DFT results

optB88-vdW run on HgGeSe (P3m1, No. 156), Cd substituting for Hg (CdHg), 1-in-9 replacement (remark: doubtful: it includes the strain energy of another functional's geometry) finished: substitutional energy = 0.18 eV
mBEEF run on AgAl₇ (Fm3̄m, No. 225), Cd substituting for Ag (CdAg), 1-in-4 replacement (remark: doubtful: it includes the strain energy of another functional's geometry) finished: substitutional energy = 0.64 eV
r2SCAN run on NaBa2O6I (I4/mmm), F substituting for O, 1 in 18 finished: substitutional energy = -0.53 eV
PET-OMat-S (machine-learned potential) run on YGaAl2N4 (Pm), Zn substituting for Ga, 1 in 4 finished: substitutional energy = 1.84 eV
vdW-DF-C09 run on ScPt₆Zn (P4/mmm, No. 123), Ag substituting for Zn (AgZn), 1-in-4 replacement (remark: doubtful: it includes the strain energy of another functional's geometry) finished: substitutional energy = 1.72 eV
r2SCAN+SOC run on C15 Laves phase TaV₂, Cd substituting for Ta (Cd_{Ta}), 1-in-8 replacement finished: substitutional energy = 1.64 eV
r2SCAN+SOC run on Mn5Si3-type Y₅Si₃, Ba substituting for Y (BaY) (15-fold site), 1-in-20 replacement finished: substitutional energy = 1.76 eV
r2SCAN run on TaVMoRu (P4mm, No. 99), Re substituting for Mo (Re_{Mo}), 1-in-8 replacement finished: substitutional energy = -0.50 eV
r2SCAN run on HfTi3C3N (R3m), Zr substituting for Hf, 1 in 4 finished: substitutional energy = 0.33 eV
r2SCAN run on Y₂VIr₃ (R3̄m, No. 166), Mo substituting for vanadium (Mo_{V}), 1-in-4 replacement finished: substitutional energy = 0.69 eV
PET-OMAD-S (machine-learned potential) run on A15 Mo₃Al (Pm3̄n, No. 223), Sn substituting for Al (SnAl), 1-in-8 replacement finished: substitutional energy = 0.97 eV
MACE-MPA-0 (machine-learned potential) run on orthorhombic iron disilicide, Ir substituting for Si (IrSi) (site 2 of 2), 1-in-16 replacement finished: substitutional energy = 1.03 eV
r2SCAN run on La₄Ge₂As (I4̄2d, No. 122), Ga substituting for Ge (GaGe), 1-in-8 replacement finished: substitutional energy = 0.91 eV
r2SCAN+rVV10 run on epsilon-indium monoselenide, Y substituting for In (YIn) (site 2 of 2), 1-in-16 replacement finished: substitutional energy = -1.45 eV
SG4 run on Cu3AsSe4 (I-42m), Cd substituting for As, 1 in 4 finished: substitutional energy = -0.46 eV
PBEsol run on C40 CrSi2 (P6222), Mg substituting for Si, 1 in 18 (remark: doubtful) finished: substitutional energy = 1.76 eV
PET-OMAD-S+D3(BJ) (machine-learned potential) run on Li₂LaYTe₄ (P2/m, No. 10), Na substituting for Li (NaLi) (site 2 of 2), 1-in-8 replacement finished: substitutional energy = 0.23 eV
PBEsol run on SrMgPdZn (R3m), K substituting for Sr, 1 in 13 finished: substitutional energy = 1.24 eV
r2SCAN run on Co2Al5 (P63/mmc), Ga substituting for Al (next to 10 Al and 3 Co), 1 in 20 finished: substitutional energy = 0.30 eV
PBEsol run on ordered Mg₀.₂₅Zn₀.₇₅Se (P4̄3m, No. 215), P substituting for Se (PSe), 1-in-16 replacement finished: substitutional energy = 2.15 eV
PBEsol run on MgZn5S3Te3 (P3m1), As substituting for S (site 1 of 3), 1 in 9 finished: substitutional energy = 1.70 eV
HSE06 run on RaAl₂Te₄ (I422, No. 97), Cs substituting for Ra (CsRa), 1-in-4 replacement finished: substitutional energy = 2.97 eV
r2SCAN run on Ba₂Sr₃InGa₅ (P6̄m2, No. 187), La substituting for Sr (LaSr) (14-fold site), 1-in-12 replacement finished: substitutional energy = -0.35 eV
PBEsol+D3 run on HgZn5Se6 (P1), Cu substituting for Zn (site 1 of 5), 1 in 20 (remark: doubtful: it includes the strain energy of another functional's geometry) finished: substitutional energy = 1.64 eV
r2SCAN run on InBi (P63mc), Te substituting for Bi, 1 in 18 finished: substitutional energy = -0.31 eV
SevenNet-l3i5 (machine-learned potential) run on CaCo3B2 (P6/mmm), Lu substituting for Ca, 1 in 6 finished: substitutional energy = -1.04 eV
HSE06 run on SrGa₆ (P4/mmm, No. 123), Hg substituting for Ga (HgGa) (3-fold site), 1-in-24 replacement finished: substitutional energy = 0.17 eV
r2SCAN+rVV10 run on Mg3Rh3Bi (R-3m), Ge substituting for Bi, 1 in 4 (remark: doubtful: it includes the strain energy of another functional's geometry) finished: substitutional energy = -1.09 eV
r2SCAN+D4 run on Ba₃SiO₅ (tribarium silicate) (P4̄3m, No. 215), Sb substituting for Si (SbSi), 1-in-4 replacement finished: substitutional energy = 7.08 eV
AM05 run on Mg₅Ga₂ (pentamagnesium digallide) (C2/c, No. 15), Zn substituting for Ga (ZnGa), 1-in-8 replacement (remark: doubtful: it includes the strain energy of another functional's geometry) finished: substitutional energy = 0.47 eV
PET-OMAD-S (machine-learned potential) run on TiV2 (Fd-3m), Nb substituting for Ti, 1 in 8 finished: substitutional energy = -0.17 eV
r2SCAN+D3(BJ)-ATM+SOC run on ordered GaTe₀.₇₅S₀.₂₅ (P3̄m1, No. 164), Zn substituting for Ga (ZnGa) (site 2 of 4), 1-in-24 replacement (remark: doubtful: it includes the strain energy of another functional's geometry) finished: substitutional energy = 0.59 eV